formula, space group, case, functional, computed band-gap energy [eV]
Mo2W, "P-3m1, #164", uniaxial strain ε = +3% along [0001], GGA-PBE, 0.00
GeSi2N4, "Pm, #6", -, HSE06+D3(BJ), 5.38